We ran DFT (r2SCAN) on triclinic Li12ZnNb14O42 (P1) and found that its E_form is -2.77 eV per atom. We ran Meep, on r2SCAN on Mg2AuGa3 (P3m1) and found that its contrast for dense lines and spaces on the mask is 93.8 % and its mask ΔBF between two pitches is 17.8 nm. When CaDyScSe4 (Pnma) is calculated with DFT (r2SCAN), the crystal density is 5.27 g cm⁻³ and the E_hull (compound itself excluded from the hull) is 18 meV/atom. When tetragonal Ba3TiO5 (I4/mcm) is calculated with r2SCAN, on the structure from r2SCAN0, of the electrons alone, at long wavelengths, the r2SCAN refractive index is 1.974 and the birefringence calculated with r²SCAN is 0.019.